Computed values

Sc3Co6CdIn2 in C2/m was studied in DFT (PBEsol) (remark: without LO-TO splitting), where its highest zone-center phonon frequency equals 268 cm⁻¹.
Within DFT (PBEsol), BaMg3La2 in P4/mmm (uniaxial [110] strain of -3%) (remark: without LO-TO splitting) is found to have a highest zone-center phonon frequency of 213 cm⁻¹.